Calculated properties

According to RPBE, the vacancy-chromium pair (VTi–CrTi) in C54-TiSi2 (ground-state configuration along the migration path) (remark: a rival form or path lies close; not checked against measurements) has a trace of the relaxation volume tensor of -11.6 Å³. According to DFT-HSE06, oxygen-site arsenic (AsO) in monoclinic ZrO2 (lowest formation energy configuration for each q) (remark: not checked against measurements) has a ΔV_rel (q = +1, E_F = E_V) of 13.2 Å³, an Ω_rel for q = +1 with E_F at the conduction-band minimum of 12.6 Å³, a dΔE_f/dε for (001) in-plane biaxial strain (positive in tension), q = +1, ε_F = 0 at the VBM of -226 meV/% and a strain sensitivity of the charged-state formation energy at the VBM, q = +1, uniaxial tensile stress along [100], signed per unit tensile strain of -133 meV/%. According to DFT-r2SCAN, the copper-nitrogen pair (Cu_i–N_O) in monoclinic HfO2 (P2_1/c, No. 14) (lowest formation energy configuration for each q) (remark: not checked against measurements) has a ΔV_rel (q = +2, E_F = E_V) of 7.2 Å³, an Ω_rel for q = +2 with E_F at the conduction-band minimum of 8.9 Å³, a dΔE_f/dε for (001) in-plane biaxial strain (positive in tension), q = +2, ε_F = 0 at the VBM of -167 meV/% and a strain sensitivity of the charged-state formation energy at the VBM, q = +2, uniaxial tensile stress along [100], signed per unit tensile strain of -59 meV/%. According to DFT-r2SCAN, one H atom captured by the Ti monovacancy in Ti2CN (I4_1/amd, No. 141) (hydrogen with 1 C in its first coordination shell) (remark: rough, from a coarse k-mesh) has a trace of the relaxation volume tensor of -0.9 Å³. At the DFT-r2SCAN level, one F atom captured by the Rh monovacancy in RhAl (Pm-3m, No. 221) (fluorine with 2 Al in its first coordination shell) (remark: rough, from a coarse k-mesh) shows a trace of the relaxation volume tensor of 0.5 Å³. At the DFT-r2SCAN level, an interstitial oxygen atom (O_i) in ScAl (Pm-3m, No. 221) shows a defect relaxation volume (216-site supercell) of 0.7 Å³, a minimum interatomic distance between the defect atom and Al of 1.91 angstrom and a Bader charge of the O defect atom of -1.80 e. According to DFT-r2SCAN, interstitial He in Rh (Fm-3m) (most stable site, He next to 6 Rh) (remark: rough, from a coarse k-mesh) has a trace of the relaxation volume tensor of 7.8 Å³. According to DD-r2SCAN, aluminum-site tungsten (WAl) in α-Al2O3 (R-3c, No. 167) (lowest formation energy configuration for each q) (remark: not checked against measurements) has a ΔV_rel (q = +1, E_F = E_V) of 8.8 Å³ and an Ω_rel for q = +1 with E_F at the conduction-band minimum of 16.8 Å³. At the DFT-HSE06 level, an interstitial beryllium atom (Be_i) in InGaZnO4 (P2/m, No. 10) (cation-ordered structure, lowest-energy configuration along the migration path) (remark: a rival form or path lies close; not checked against measurements) shows a ΔV_rel (q = +2, E_F = E_V) of 11.1 Å³ and an Ω_rel for q = +2 with E_F at the conduction-band minimum of 18.5 Å³. At the DFT-r2SCAN level, ruthenium-site copper (CuRu) in B2 RuAl (Pm-3m, No. 221) (remark: not checked against measurements) shows a trace of the relaxation volume tensor of -0.7 Å³, a slope of the defect formation energy versus biaxial strain in the (001) plane (tensile positive) of 11 meV/% and a strain derivative of the defect formation energy under uniaxial tension along [100] of 4 meV/%. According to RPBE, Al on Si's site in α-MoSi2 (I4/mmm) (remark: not checked against measurements) has a trace of the relaxation volume tensor of 2.1 Å³, a slope of the defect formation energy versus biaxial strain in the (001) plane (tensile positive) of 12 meV/% and a strain derivative of the defect formation energy under uniaxial tension along [100] of 4 meV/%. According to DD-r2SCAN, the hydrogen-yttrium pair (H_i–Y_Al) in w-AlN (lowest formation energy configuration for each q) (remark: not checked against measurements) has a ΔV_rel (q = -1, E_F = E_V) of 16.3 Å³, an Ω_rel for q = -1 with E_F at the conduction-band minimum of 9.3 Å³, a dΔE_f/dε for (001) in-plane biaxial strain (positive in tension), q = -1, ε_F = 0 at the VBM of -453 meV/%, a strain derivative of the defect formation energy for uniaxial stress along [100] (tensile strain positive), charge state -1, E_F at the VBM, minimum over defect orientations of -183 meV/% and a max ∂E_form/∂ε for [100] uniaxial stress, tension positive, maximum taken over orientations, charge state q = -1, ε_F = VBM of -119 meV/%. At the DFT-HSE06 level, the vacancy-fluorine pair (VSi–FC) in 4H-SiC (lowest formation energy configuration for each q) (remark: not checked against measurements) shows a relaxation volume ΔV_rel of the 0 charge state of 3.6 Å³, a dE_f/dε for biaxial strain in the (001) plane, tension positive, q = 0 of -64 meV/%, a dE_f/dε for uniaxial stress ∥ [100] (ε > 0 in tension, q = 0, min. over orientations) of -46 meV/% and a dE_f/dε for uniaxial stress ∥ [100] (ε > 0 in tension, q = 0, max. over orientations) of 9 meV/%. At the DFT-HSE06 level, the oxygen-silicon pair (O_i–Si_Hf) in HfZrO4 (Pc, No. 7) (atomically ordered alloy, global-minimum geometry for each charge state q) (remark: not checked against measurements) shows a ΔV_rel (q = +2, E_F = E_V) of 9.0 Å³, an Ω_rel for q = +2 with E_F at the conduction-band minimum of 12.4 Å³, a dΔE_f/dε for (001) in-plane biaxial strain (positive in tension), q = +2, ε_F = 0 at the VBM of -168 meV/% and a strain sensitivity of the charged-state formation energy at the VBM, q = +2, uniaxial tensile stress along [100], signed per unit tensile strain of -107 meV/%. At the DD-r2SCAN level, the oxygen-magnesium pair (ON–MgSi) in β-Si3N4 (lowest formation energy configuration for each q) (remark: not checked against measurements) shows a ΔV_rel (q = +1, E_F = E_V) of 8.4 Å³ and an Ω_rel for q = +1 with E_F at the conduction-band minimum of 10.7 Å³. According to DFT-r2SCAN, Sb on Co's site in CoSi (P213) has a defect relaxation volume (216-site supercell) of 16.1 Å³, a minimum interatomic distance between the defect atom and Si of 2.56 angstrom, an off-center displacement of the Sb defect atom of 0.06 angstrom and a Bader charge of the Sb defect atom of 0.19 e. According to DFT-r2SCAN, Mg on Cu's site in Cu2O (Pn-3m) (in its lowest form at each charge) (remark: not checked against measurements) has a ΔV_rel (q = +1, E_F = E_V) of -12.8 Å³, an Ω_rel for q = +1 with E_F at the conduction-band minimum of -9.8 Å³, a lower bound over defect orientations of the formation energy change per unit tensile biaxial strain in the (001) plane, charge +1, Fermi level at VBM of 12 meV/%, a maximum dE_f/dε over defect orientations for biaxial tensile strain in the (001) plane, q = +1, E_F at the VBM of 53 meV/%, a strain derivative of the defect formation energy for uniaxial stress along [110] (tensile strain positive), charge state +1, E_F at the VBM, minimum over defect orientations of -2 meV/% and a max ∂E_form/∂ε for [110] uniaxial stress, tension positive, maximum taken over orientations, charge state q = +1, ε_F = VBM of 18 meV/%. At the DFT-r2SCAN level, hafnium-site bismuth (BiHf) in zircon-type HfSiO4 (lowest formation energy configuration for each q) (remark: not checked against measurements) shows a ΔV_rel (q = +1, E_F = E_V) of 2.7 Å³, an Ω_rel for q = +1 with E_F at the conduction-band minimum of 6.7 Å³, a dΔE_f/dε for (001) in-plane biaxial strain (positive in tension), q = +1, ε_F = 0 at the VBM of -28 meV/% and a strain sensitivity of the charged-state formation energy at the VBM, q = +1, uniaxial tensile stress along [100], signed per unit tensile strain of -13 meV/%. At the DFT-HSE06 level, phosphorus-site chlorine (ClP) in ZB InP (lowest formation energy configuration for each q) shows a ΔV_rel (q = +2, E_F = E_V) of 15.8 Å³, an Ω_rel for q = +2 with E_F at the conduction-band minimum of 44.2 Å³, a dΔE_f/dε for (001) in-plane biaxial strain (positive in tension), q = +2, ε_F = 0 at the VBM of -64 meV/% and a strain sensitivity of the charged-state formation energy at the VBM, q = +2, uniaxial tensile stress along [110], signed per unit tensile strain of -31 meV/%. According to DFT-r2SCAN, Sc on Cu's site in Cu (Fm-3m) has a defect relaxation volume (216-site supercell) of 9.7 Å³, a minimum interatomic distance between the defect atom and Cu of 2.62 angstrom and a Bader charge of the Sc defect atom of 1.51 e. At the DFT-HSE06 level, a substitutional titanium atom (TiC) in diamond (C) (lowest formation energy configuration for each q) shows a ΔV_rel (q = +1, E_F = E_V) of 11.1 Å³, an Ω_rel for q = +1 with E_F at the conduction-band minimum of 12.0 Å³, a lower bound over defect orientations of the formation energy change per unit tensile biaxial strain in the (001) plane, charge +1, Fermi level at VBM of -578 meV/%, a maximum dE_f/dε over defect orientations for biaxial tensile strain in the (001) plane, q = +1, E_F at the VBM of -567 meV/%, a strain derivative of the defect formation energy for uniaxial stress along [110] (tensile strain positive), charge state +1, E_F at the VBM, minimum over defect orientations of -393 meV/% and a max ∂E_form/∂ε for [110] uniaxial stress, tension positive, maximum taken over orientations, charge state q = +1, ε_F = VBM of -179 meV/%. According to DFT-PBEsol, the vacancy-gallium pair (VTa–GaTa) in WC-type TaN (ground-state configuration along the migration path) (remark: a rival form or path lies close; not checked against measurements) has a trace of the relaxation volume tensor of -3.5 Å³. At the DFT-HSE06 level, interstitial H next to interstitial H in zinc-blende ZnSe (F-43m) (in its lowest form at each charge) (remark: the pair may not be bound; not checked against measurements) shows a ΔV_rel (q = +2, E_F = E_V) of 33.8 Å³, an Ω_rel for q = +2 with E_F at the conduction-band minimum of 57.0 Å³, a lower bound over defect orientations of the formation energy change per unit tensile biaxial strain in the (001) plane, charge +2, Fermi level at VBM of -123 meV/%, a maximum dE_f/dε over defect orientations for biaxial tensile strain in the (001) plane, q = +2, E_F at the VBM of -90 meV/%, a strain derivative of the defect formation energy for uniaxial stress along [110] (tensile strain positive), charge state +2, E_F at the VBM, minimum over defect orientations of -81 meV/% and a max ∂E_form/∂ε for [110] uniaxial stress, tension positive, maximum taken over orientations, charge state q = +2, ε_F = VBM of -40 meV/%. At the DFT-r2SCAN level, a nitrogen–gallium divacancy (VN–VGa) in wurtzite GaN (P6_3mc, No. 186) (lowest formation energy configuration for each q) (remark: not checked against measurements) shows a ΔV_rel (q = -1, E_F = E_V) of -2.5 Å³, an Ω_rel for q = -1 with E_F at the conduction-band minimum of -8.3 Å³, a dΔE_f/dε for (001) in-plane biaxial strain (positive in tension), q = -1, ε_F = 0 at the VBM of 70 meV/%, a strain derivative of the defect formation energy for uniaxial stress along [100] (tensile strain positive), charge state -1, E_F at the VBM, minimum over defect orientations of -3 meV/% and a max ∂E_form/∂ε for [100] uniaxial stress, tension positive, maximum taken over orientations, charge state q = -1, ε_F = VBM of 72 meV/%. At the DFT-r2SCAN level, an interstitial sodium atom (Na_i) in β-Ga2O3 (C2/m, No. 12) (ground-state configuration along the migration path) (remark: not checked against measurements) shows a ΔV_rel (q = +1, E_F = E_V) of 11.3 Å³ and an Ω_rel for q = +1 with E_F at the conduction-band minimum of 18.6 Å³. According to DFT-PBEsol, a substitutional lithium atom (LiAg) in fcc Ag (remark: this method missed its lab check) has a trace of the relaxation volume tensor of -2.1 Å³, a slope of the defect formation energy versus biaxial strain in the (111) plane (tensile positive) of 18 meV/% and a strain derivative of the defect formation energy under uniaxial tension along [100] of 2 meV/%. At the DFT-r2SCAN level, an interstitial boron atom (B_i) in sinoite (Si2N2O) (ground-state configuration along the migration path) (remark: not checked against measurements) shows a ΔV_rel (q = -1, E_F = E_V) of 13.1 Å³ and an Ω_rel for q = -1 with E_F at the conduction-band minimum of 2.5 Å³. According to DFT-HSE06, an oxygen monovacancy (VO) in bixbyite Sc2O3 (lowest formation energy configuration for each q) (remark: not checked against measurements) has a ΔV_rel (q = +1, E_F = E_V) of 0.6 Å³ and an Ω_rel for q = +1 with E_F at the conduction-band minimum of 1.9 Å³. At the RPBE level, In on Ir's site next to a vacancy of Ir in fcc Ir (Fm-3m) (in the lowest form on its migration path) (remark: the same calculation in PBEsol missed its lab check) shows a trace of the relaxation volume tensor of -0.1 Å³. According to DFT-r2SCAN, an interstitial hydrogen atom (H_i) in cubic ZnTe (ground-state configuration along the migration path) (remark: a rival form or path lies close; not checked against measurements) has a ΔV_rel (q = -1, E_F = E_V) of 4.7 Å³ and an Ω_rel for q = -1 with E_F at the conduction-band minimum of -11.5 Å³. At the DD-r2SCAN level, an interstitial ruthenium atom (Ru_i) in diamond-cubic Ge (ground-state configuration along the migration path) (remark: the same calculation in r2SCAN missed its lab check) shows a relaxation volume ΔV_rel of the 0 charge state of 8.4 Å³. According to RPBE, zirconium-site tin (SnZr) in rocksalt ZrN (remark: not checked against measurements) has a trace of the relaxation volume tensor of 5.4 Å³, a slope of the defect formation energy versus biaxial strain in the (001) plane (tensile positive) of -126 meV/% and a strain derivative of the defect formation energy under uniaxial tension along [100] of -52 meV/%.